{"formula": "monoclinic Pt4VSi3", "sg": "Pm, #6", "xc": "DFT (PBEsol)", "mean distance from the V site to its 8 nearest neighbours [Å]": 2.713}
{"formula": "monoclinic vanadium diphosphide (VP2)", "sg": "C2/m, #12", "xc": "DFT (PBEsol)", "mean distance from the V site to its 8 nearest neighbours [Å]": 2.436}